First-principles data

r2SCAN+U+rVV10 run on Cs3LiCo2Br8 (P-3m1) finished: hole effective mass in the ab plane = 8.6 m0, hole effective mass along c = 22 m0
r2SCAN+rVV10 run on SnTl2As2O6 (P-3m1) finished: hole effective mass in the ab plane = 6.0 m0, hole effective mass along c = 0.64 m0
r2SCAN+rVV10 run on Sc2BiRb3Se6 (C2/m) finished: a-axis hole mass mh,a = 0.73 m0, m*h,b = 0.89 m0, mh* (⊥ ab plane) = 13 m0
r2SCAN+rVV10 run on TlKCs2O3 (C2/m) finished: valence-band hole effective mass at an angle of 3° to the reciprocal axis c* = 3.4 m0, mh at 3° to [100] = 14 m0, m*h,b = 31 m0
r2SCAN+U run on CrK2H2F8 (P2_1/c) finished: m*h,b = 43 m0, hole effective mass at 10° from the c axis = 45 m0
r2SCAN run on Cu2B2SeS3 (C2) finished: valence-band hole effective mass at an angle of 18° to the reciprocal axis c* = 0.35 m0, m*h,b = 0.78 m0, mh at 18° to [100] = 2.9 m0
r2SCAN+rVV10 run on VSe2Br2 (P-1) finished: hole effective mass along a direction 22° from [1−11] = 1.2 m0, hole effective mass along a direction 7° from [11−1] = 1.9 m0, hole effective mass along a direction 19° from [011] = 3.2 m0
r2SCAN+rVV10 run on C26H18N4 (P-1) finished: effective mass of holes at 6° to the b-axis = 8.6 m0, mh at 5° to [100] = 9.8 m0
r2SCAN run on SrCa2PuO6 (R3) finished: hole effective mass in the ab plane = 44 m0, hole effective mass along c = 20 m0
r2SCAN+rVV10 run on CsIn2NpI6 (R3) finished: hole effective mass in the ab plane = 0.67 m0, hole effective mass along c = 0.90 m0
r2SCAN run on BiBaRbO4 (I4mm) finished: hole effective mass in the ab plane = 5.2 m0, hole effective mass along c = 3.8 m0
r2SCAN run on TlAcP2O8 (R-3) finished: hole effective mass in the ab plane = 2.9 m0, hole effective mass along c = 6.2 m0
r2SCAN+rVV10 run on MnGeOSe (P4/nmm) finished: hole effective mass in the ab plane = 0.21 m0
r2SCAN run on PdLaRbO3 (C2/m) finished: m*h,b = 1.3 m0, hole effective mass along c = 8.8 m0
r2SCAN run on GaInF4 (Cmcm) finished: a-axis hole mass mh,a = 0.83 m0, hole effective mass along c = 5.4 m0, m*h,b = 9.6 m0
r2SCAN run on PtAc2O4 (Cmce) finished: hole effective mass along c = 1.1 m0, m*h,b = 1.1 m0, a-axis hole mass mh,a = 48 m0
r2SCAN+rVV10 run on C7H7Cl2NO2S (P-1) finished: effective mass of holes at 19° to the b-axis = 5.6 m0, effective mass of holes at 20° to the bc-plane normal = 8.3 m0, valence-band hole effective mass at an angle of 5° to the reciprocal axis c* = 25 m0
r2SCAN+rVV10 run on Nd2GeCl2 (P-3m1) finished: hole effective mass in the ab plane = 0.71 m0, hole effective mass along c = 10 m0
r2SCAN+rVV10 run on ThAu2Na2Te4 (C2/m) finished: m*h,b = 0.13 m0, hole effective mass at 10° from the c axis = 1.4 m0, effective mass of holes at 10° to the bc-plane normal = 2.3 m0
r2SCAN+U run on Ba7Ca2Mn3V2O20 (R-3m) finished: hole effective mass in the ab plane = 1.9 m0
r2SCAN run on HfInCuS4 (Imma) finished: a-axis hole mass mh,a = 0.64 m0, hole effective mass along c = 0.98 m0, m*h,b = 1.5 m0
r2SCAN+U run on WMgF6 (R-3) finished: hole effective mass in the ab plane = 24 m0, hole effective mass along c = 13 m0
r2SCAN run on AuCuSe2S2 (P2_1/m) finished: hole effective mass along a direction 4° from [10−1] = 0.58 m0, m*h,b = 1.1 m0, effective mass of holes at 25° to the bc-plane normal = 1.3 m0
r2SCAN+U+rVV10 run on KMn2SnBr8 (P-3) finished: hole effective mass in the ab plane = 9.9 m0, hole effective mass along c = 3.1 m0
r2SCAN run on lithium orthogermanate (Li4GeO4) (Cmcm) finished: hole effective mass along c = 1.6 m0, a-axis hole mass mh,a = 7.1 m0, m*h,b = 8.1 m0
r2SCAN run on CsKSiO3 (P-1) finished: hole effective mass along a direction 13° from [01−1] = 5.0 m0, hole effective mass along a direction 17° from [1−1−1] = 11 m0, hole effective mass along a direction 14° from [101] = 22 m0
r2SCAN run on ZnBaTe2O7 (Ama2) finished: a-axis hole mass mh,a = 0.66 m0, hole effective mass along c = 3.1 m0, m*h,b = 26 m0
r2SCAN run on Rb2Al2O7H6 (Aea2) finished: hole effective mass along c = 6.0 m0, m*h,b = 9.2 m0, a-axis hole mass mh,a = 20 m0
r2SCAN+U run on dititanium trioxide (Ti2O3) (Cm) finished: m*h,b = 3.3 m0, hole effective mass along a direction 25° from [101] = 8.1 m0, hole effective mass along a direction 24° from [10−1] = 44 m0
r2SCAN+U run on CoRbAsO4 (R-3) finished: hole effective mass in the ab plane = 7.8 m0
r2SCAN+rVV10 run on TaCsSBr4 (C2) finished: m*h,b = 1.1 m0, a-axis hole mass mh,a = 5.6 m0, mh* (⊥ ab plane) = 19 m0
r2SCAN+rVV10 run on AgCuHgI4 (P222) finished: a-axis hole mass mh,a = 1.3 m0, m*h,b = 1.4 m0, hole effective mass along c = 1.5 m0